* intermetallic RuRh4 in R-3m: OFR2 density of states within about 0.2 eV of the Fermi level 1.194 states/eV per atom
* CuClI in P-1, (100) surface, 12.0 Å film: PBEsol density of states within about 0.2 eV of the Fermi level 0.955 states/eV per atom
* RhCo in C2/m: PBEsol density of states within about 0.2 eV of the Fermi level 1.642 states/eV per atom, mean Fermi velocity 2.720 10⁵ m/s, spin polarisation near the Fermi level 1.08 %, largest spin moment on one atom 1.486 μB
* CrNiP (chromium nickel phosphide) in Pnma, (001) surface, film thickness 6.7 Å: r²SCAN (remark: not the ground state) density of states within about 0.2 eV of the Fermi level 0.448 states/eV per atom, spin polarisation near the Fermi level 49.96 %, largest spin moment on one atom 3.497 μB
* intermetallic Sc4InAl, (11-20)-oriented slab, ~7 Å thick, outermost Al replaced by Cd: vdW-DF3-opt2 density of states within about 0.2 eV of the Fermi level 1.574 states/eV per atom
* intermetallic La3PdZn, (110)-oriented slab, ≈10-Å-thick layer with the outermost La substituted by Y, indices in the ordered crystal's lattice basis: PBEsol density of states within about 0.2 eV of the Fermi level 0.956 states/eV per atom
* La3Al3Si (lanthanum aluminum silicide) in Imm2, (010) surface, film thickness 11.0 Å: r²SCAN density of states within about 0.2 eV of the Fermi level 0.768 states/eV per atom
* Mg2YAs2 (magnesium yttrium arsenide), (11-20)-oriented slab, ≈11-Å-thick layer, indices in the ordered crystal's lattice basis: LDA density of states within about 0.2 eV of the Fermi level 0.437 states/eV per atom
* RuIr4 in I4/m, (100) surface, 15.1 Å film: HSE06 density of states within about 0.2 eV of the Fermi level 0.808 states/eV per atom
* ZrNbSb (zirconium niobium antimonide) in Pnma, (100) surface, film thickness 7.3 Å: PBEsol density of states within about 0.2 eV of the Fermi level 0.893 states/eV per atom
* ScZr4N5 (scandium zirconium nitride), (110)-oriented slab, approximately 10 Å thick, {210} in cubic notation, with carbon replacing the outermost nitrogen: PBEsol density of states within about 0.2 eV of the Fermi level 0.285 states/eV per atom
* LuCrO4 in I41/amd, (110) surface, 4.9 Å film: PBEsol density of states within about 0.2 eV of the Fermi level 0.555 states/eV per atom, spin polarisation near the Fermi level 99.98 %, largest spin moment on one atom 0.763 μB
* CaY2As2 (calcium yttrium arsenide) in P4/mbm: r2SCAN+SOC density of states within about 0.2 eV of the Fermi level 0.219 states/eV per atom
* Cr8N (chromium nitride) in P4_2/mnm, (100) surface, film thickness 4.1 Å: r²SCAN density of states within about 0.2 eV of the Fermi level 0.901 states/eV per atom
* Zr2Pt3Si4 (zirconium platinum silicide) in Cmce, (110) surface, film thickness 10.1 Å: mBEEF density of states within about 0.2 eV of the Fermi level 0.321 states/eV per atom
* intermetallic V3Mo2Ru(110) in P4/mmm, film thickness 6.4 Å: HSE06 density of states within about 0.2 eV of the Fermi level 0.681 states/eV per atom
* Ni4Cu in I4/m, (110) surface, 3.9 Å film: vdW-DF-cx density of states within about 0.2 eV of the Fermi level 1.950 states/eV per atom, spin polarisation near the Fermi level -78.31 %, largest spin moment on one atom 0.736 μB
* intermetallic VGa3(100) in I4/mmm, film thickness 3.7 Å: HSE06 density of states within about 0.2 eV of the Fermi level 0.446 states/eV per atom, largest spin moment on one atom 2.713 μB
* intermetallic YSc2Al(110) in P4mm, film thickness 4.7 Å: PBEsol density of states within about 0.2 eV of the Fermi level 1.673 states/eV per atom
* YAu8Al2 in C2/m, (110) surface, 4.0 Å film: PBEsol density of states within about 0.2 eV of the Fermi level 0.418 states/eV per atom
* Cs2TaBr6 (cesium tantalum bromide) in P-3m1, (0001) surface, film thickness 18.8 Å: PBEsol density of states within about 0.2 eV of the Fermi level 1.043 states/eV per atom
* ScWO4 in Cmmm, (010) surface, 13.9 Å film: r²SCAN density of states within about 0.2 eV of the Fermi level 0.420 states/eV per atom
* intermetallic MgNi2In(10-10) in P6_3/mmc, film thickness 3.7 Å: r²SCAN density of states within about 0.2 eV of the Fermi level 0.791 states/eV per atom
* Sr2Ca4La in P3m1, (11-20) surface, 3.9 Å film: r²SCAN density of states within about 0.2 eV of the Fermi level 1.683 states/eV per atom
* intermetallic VPd(110) in P4/mmm, film thickness 9.4 Å: PBEsol density of states within about 0.2 eV of the Fermi level 1.239 states/eV per atom
* Heusler ScPd2Sn in Fm-3m: PBEsol density of states within about 0.2 eV of the Fermi level 0.482 states/eV per atom, mean Fermi velocity 4.939 10⁵ m/s
* Sc4GaC2Sb in P-6m2: HSE06 density of states within about 0.2 eV of the Fermi level 0.186 states/eV per atom
* TiNiSi-type MnNiGe(010), film thickness 3.6 Å: r²SCAN density of states within about 0.2 eV of the Fermi level 0.467 states/eV per atom, spin polarisation near the Fermi level -10.21 %, largest spin moment on one atom 4.052 μB
* TaPt2 in I4/mmm, (001) surface, 8.4 Å film: HSEsol density of states within about 0.2 eV of the Fermi level 0.659 states/eV per atom
* IrB in P-6m2: HSE06 density of states within about 0.2 eV of the Fermi level 0.286 states/eV per atom, mean Fermi velocity 5.609 10⁵ m/s
* intermetallic Ti3MoRh2(10-10) in P-3m1, film thickness 11.3 Å: PBEsol density of states within about 0.2 eV of the Fermi level 0.666 states/eV per atom
* Ag2InSe2S(010) in Cc, film thickness 18.7 Å: HSE06 density of states within about 0.2 eV of the Fermi level 0.495 states/eV per atom